| Formula | Space group | Case | Functional | Cell length a [Å] | Unit cell dimension c [Å] | Mass density [g/cm3] | Average distance from each atom to its closest neighbor [Å] | Shortest Sb nearest-neighbour distance [Å] | Longest Sb bond length in the first coordination shell [Å] |
|---|---|---|---|---|---|---|---|---|---|
| Al2AsSb | P3m1 | +2% biaxial strain in the (0001) plane | DFT-PBEsol | 4.260 | 6.824 | 3.881 | 2.539 | 2.640 | 2.674 |